Simulation summary

Crystal  Space group  Case  Method  V/N [Å3/atom]
Ba1 Cu1 Mg1  P-6m2, No. 187  -  BLYP  32.0
As1 In6 P3 Sb2  P3m1, No. 156  uniaxial strain ε = -1.5% along [1-100]  DFT-PBEsol  28.6